Simulation summary

* ordered Sn₀.₂₅Ge₀.₇₅ [Imm2], (010)-oriented surface, 13.7 Å film, hydrogen-capped: DFT (r2SCAN) slab thickness between the outermost non-H nuclei 11.17 Å, shortest distance between non-H atoms 2.458 Å
* Sn3GeSi2 [Cm], (010) surface, 6.4 Å film, hydrogen-capped: DFT (r2SCAN) slab thickness between the outermost non-H nuclei 4.375 Å, shortest distance between non-H atoms 2.389 Å
* SiSn [P4322], (001) surface, 11.9 Å film, hydrogen-capped: DFT-PBEsol slab thickness between the outermost non-H nuclei 10.62 Å, shortest distance between non-H atoms 2.347 Å
* SnGe2 [Imma], (110) surface, 11.9 Å film, hydrogen-capped: DFT (r2SCAN) slab thickness between the outermost non-H nuclei 11.20 Å, shortest distance between non-H atoms 2.444 Å